Calculated properties

HSE run on tetragonal CrAl4 [I4/m, #87], antiferromagnetic order between adjacent (001) planes finished: magnetic moment = 0.00 Bohr magnetons per atom
GFN1-xTB (tight binding) run on NbS2, isolated sheet finished: DOS near E_F (about ±0.2 eV) = 1.173 states/eV per atom
r²SCAN run on Hf3Mn3Ru4Ir2 [P4/mmm] finished: formation energy from the elements = -0.59 eV atom⁻¹
PET-OMat-S (machine-learned potential) run on monoclinic NiGe2P3 [Cm, #8] finished: G_H = 29.97 GPa, VRH-averaged elastic modulus E = 79.98 GPa, Poisson's ratio ν_H in the Hill approximation = 0.335, longitudinal acoustic velocity (polycrystalline average) = 5.283 km/s, speed of sound (shear waves, polycrystal) = 2.635 km/s, Debye temperature from elastic wave velocities = 329.6 K
revTPSS run on D022 NbAl3, +1% (110) biaxial strain finished: DOS near E_F (about ±0.2 eV) = 0.165 states/eV per atom, mean Fermi velocity ⟨v_F⟩ = 2.892 10⁵ m/s, strain energy = 3.212 meV per atom, half-trace of the in-plane stress tensor (compression negative) = 3.321 GPa
LDA run on tetragonal Ca5Se4Te [I4/m, #87] (remark: doubtful) finished: CBM effective mass = 0.35 mₑ
PET-MAD-S 1.6 (machine-learned potential) run on BaNbS3 [Pm-3m] finished: V/N = 23.3 A^3/atom
AM05 run on orthorhombic CuAlTe2 [Pmn2_1, #31] (remark: doubtful: it includes the strain energy of another functional's geometry) finished: formation energy from the elements = -0.20 eV atom⁻¹
SevenNet-0 (machine-learned potential) run on orthorhombic Ag2SiSe3 [Cmc2_1, #36] finished: incompressibility = 36 GPa
HSE12s run on Co2B [I4/mcm], -0.5% uniaxial strain along [110] (remark: doubtful: it relaxed to a cell whose proportions differ from the given one's by over 8%) finished: magnetic moment = 1.37 Bohr magnetons per atom; vs measured: unstrained Co2B (Al2Cu type, I4/mcm): saturation moment per atom 0.507 μB (bulk magnetic measurements)
LDA run on orthorhombic BaAgNaSe2 [Cmme, #67] finished: CBM effective mass = 0.14 mₑ
mTASK run on orthorhombic Cs2YbBrCl3 [Cmcm, #63] (remark: doubtful) finished: hole effective mass (harmonic mean over directions) = 2.684 mₑ
MACE-MPA-0 (machine-learned potential) run on cubic TiIrCuIn [F-43m, #216], -1.6% (111) biaxial strain finished: strain energy = 6.053 meV per atom, half-trace of the in-plane stress tensor (compression negative) = -3.744 GPa
r²SCAN run on Si5C2Sn3 [Cm], +2% uniaxial strain along [010], other dimensions held finished: average nearest-neighbor distance = 2.154 Å
PET-OMat-S+D3(BJ) (machine-learned potential) run on monoclinic LiNb13O33 [C2/m, #12], +2.25% [100]/[010] shear strain (remark: doubtful: the cells may differ in a second way, such as a distortion that only some of them made, so their differences needn't come from the stated change) finished: strain energy = 0.296 meV per atom
GGA-PBEsol run on tetragonal MgTa2O6 [P4_2/mnm, #136], +1.5% axial strain in the [110] direction finished: hole effective mass (harmonic mean over directions) = 2.096 mₑ, strain energy = 2.766 meV per atom, applied uniaxial stress (σ > 0 for tension) = 5.132 GPa
optB88-vdW run on tetragonal MnFePd2Ni4 [P4/mmm, #123], (001)-plane biaxial strain: +1%, cell clamped out of plane finished: DOS near E_F (about ±0.2 eV) = 0.740 states/eV per atom, spin polarization near E_F = -41.33 %, maximum local spin moment = 3.494 Bohr magnetons
PET-OMat-S (machine-learned potential) run on rhombohedral Fe2Co2In [R-3m, #166] finished: formation energy from the elements = 0.08 eV atom⁻¹
GGA-PBEsol run on rhombohedral Na3VTe4 [R3m, #160] finished: G_H = 3.63 GPa, VRH-averaged elastic modulus E = 10.28 GPa, elastic stiffness constant C11 = 25.15 GPa, elastic stiffness constant C12 = 17.07 GPa, elastic stiffness constant C13 = 19.17 GPa, elastic stiffness constant C33 = 23.43 GPa
RPA@r²SCAN run on orthorhombic Ru4Pt3 [Imm2, #44] (remark: doubtful: it includes the strain energy of another functional's geometry) finished: formation energy from the elements = 0.03 eV atom⁻¹
PET-OMat-S (machine-learned potential) run on tetragonal Li2CdSiTe4 [I-42m, #121] finished: V/N = 31.2 A^3/atom
HSE run on orthorhombic V2Co3 [Cmcm, #63] finished: DOS near E_F (about ±0.2 eV) = 0.487 states/eV per atom
MVS run on MgBi2N [P63/mmc] (remark: doubtful) finished: DOS near E_F (about ±0.2 eV) = 0.382 states/eV per atom
PBEsol+D3 run on Rb2SrF2I2 [I4/mmm] finished: Debye temperature from elastic wave velocities = 195.8 K